First-principles data

Compound; Symmetry; Theory; Theoretical lowest direct energy gap at the G0W0 level including spin–orbit interaction [eV]; Theoretical G0W0+SOC direct–fundamental gap difference [eV]
Ba3Hf2O7; I4/mmm; G0W0@r2SCAN (with r2SCAN's spin-orbit coupling added); 5.72; 0.05